{"formula": "lithium copper vanadium sulfide (Li2CuVS4)", "sg": "P-42m", "case": "(100) facet", "xc": "r2SCAN", "remark": "may be polar", "surface energy [J/m2]": 0.50}
{"formula": "K-In-Ga-Sn compound K2InGaSn4", "sg": "Cc", "case": "(11-2) facet", "xc": "r2SCAN+rVV10", "remark": "perhaps lowered by a distortion", "surface energy [J/m2]": 0.63}
{"formula": "(01-15) Si2TeZn surface", "sg": "R3m", "xc": "r2SCAN+rVV10", "remark": "may be polar", "surface energy [J/m2]": 0.83}
{"formula": "Si2TeS3", "sg": "P21/c", "case": "(21-1) surface", "xc": "r2SCAN+rVV10", "surface energy [J/m2]": 0.52}
{"formula": "(100) PS2Sc4Si surface", "sg": "I4/mmm", "xc": "PBEsol", "surface energy [J/m2]": 0.78}
{"formula": "Ni3ZnAlGe5", "sg": "Immm", "case": "(112) surface, no spin", "xc": "PBEsol", "surface energy [J/m2]": 1.00}
{"formula": "GeSb2Te4", "sg": "C2/m", "case": "(10-1) surface", "xc": "r2SCAN+rVV10", "surface energy [J/m2]": 0.29}
{"formula": "calcium indium telluride (CaIn4Te3)", "sg": "I4/mcm", "case": "(101) facet", "xc": "r2SCAN", "remark": "perhaps lowered by a distortion", "surface energy [J/m2]": 0.29}
{"formula": "lithium silver fluoride (Li3Ag2F4)", "sg": "P-3m1", "case": "(01-12) facet", "xc": "r2SCAN", "surface energy [J/m2]": 0.61}
{"formula": "chromium vanadium nitride (CrV3N4)", "sg": "P-6m2", "case": "(40-41) facet, spin polarization neglected", "xc": "r2SCAN", "surface energy [J/m2]": 3.08}
{"formula": "Rb-Au-Zn compound RbAuZn", "sg": "P-3m1", "case": "(10-11) facet", "xc": "r2SCAN", "surface energy [J/m2]": 0.44}
{"formula": "hafnium silicide (Hf2Si3)", "sg": "Pmmn", "case": "(113) facet", "xc": "r2SCAN+rVV10", "surface energy [J/m2]": 1.95}
{"formula": "TiTe3 (titanium tritelluride)", "sg": "P2_1/m", "case": "(100) facet", "xc": "r2SCAN+rVV10", "surface energy [J/m2]": 0.26}
{"formula": "rubidium bismuth antimonide (RbBiSb)", "sg": "C2/m", "case": "(310) facet", "xc": "r2SCAN", "surface energy [J/m2]": 0.23}
{"formula": "OsIr3Al4", "sg": "R-3m", "case": "(01-15) surface", "xc": "r2SCAN", "surface energy [J/m2]": 2.85}
{"formula": "Mg4HgCd2ZnSb16", "sg": "I222", "case": "(611) surface", "xc": "r2SCAN+rVV10", "remark": "may be polar", "surface energy [J/m2]": 0.52}
{"formula": "zirconium cobalt tin telluride (Zr2Co2SnTe)", "sg": "Pmc2_1", "case": "(012) facet", "xc": "r2SCAN+rVV10", "surface energy [J/m2]": 1.50}
{"formula": "BaPd3Sb4", "sg": "Cmcm", "case": "(023) surface", "xc": "r2SCAN", "surface energy [J/m2]": 0.43}
{"formula": "Fe-Ga-Al compound Fe7Ga5Al19", "sg": "Pm", "case": "(10-1) facet, spin polarization neglected", "xc": "r2SCAN", "remark": "may be polar", "surface energy [J/m2]": 1.64}
{"formula": "Ti-Pd-Sn compound TiPdSn", "sg": "P-4m2", "case": "(211) facet", "xc": "PBEsol", "remark": "may be polar", "surface energy [J/m2]": 1.64}
{"formula": "Bi2Mo3Te3", "sg": "C2/m", "case": "(201) surface", "xc": "r2SCAN+rVV10", "surface energy [J/m2]": 0.23}
{"formula": "PbTi3O7", "sg": "P21/m", "case": "(001) surface", "xc": "r2SCAN", "surface energy [J/m2]": 0.64}
{"formula": "mercury vanadium oxide (HgVO3)", "sg": "P-1", "case": "(01-2) facet", "xc": "r2SCAN", "surface energy [J/m2]": 0.32}
{"formula": "lithium indium antimonide (Li2InSb)", "sg": "Fm-3m", "case": "(111) facet", "xc": "r2SCAN+rVV10", "remark": "perhaps lowered by a distortion", "surface energy [J/m2]": 0.44}
{"formula": "NaBiSe2", "sg": "P41212", "case": "(201) surface", "xc": "r2SCAN+rVV10", "surface energy [J/m2]": 0.40}
{"formula": "(100) AsP3Sn2Zn2 surface", "sg": "C2", "xc": "r2SCAN", "remark": "may be polar", "surface energy [J/m2]": 1.00}
{"formula": "(001) AlC4N14NaOSi6 surface", "sg": "P2_1", "xc": "r2SCAN", "surface energy [J/m2]": 1.26}
{"formula": "willemite (zinc orthosilicate)", "case": "(3-1-21) facet", "xc": "r2SCAN", "surface energy [J/m2]": 1.24}
{"formula": "Fe-Ni compound Fe3Ni", "sg": "R-3m", "case": "(10-10) facet", "xc": "r2SCAN", "surface energy [J/m2]": 2.63}
{"formula": "(10-1) AsIn3Te3 surface", "sg": "Cm", "xc": "r2SCAN+rVV10", "remark": "perhaps lowered by a distortion", "surface energy [J/m2]": 0.51}
{"formula": "calcium hafnium oxide (Ca2HfO4)", "sg": "Pbam", "case": "(130) facet", "xc": "r2SCAN", "surface energy [J/m2]": 1.31}
{"formula": "(100) FeNbOsSb2Ta surface", "sg": "Pmm2", "case": "spin polarization neglected", "xc": "r2SCAN", "surface energy [J/m2]": 2.27}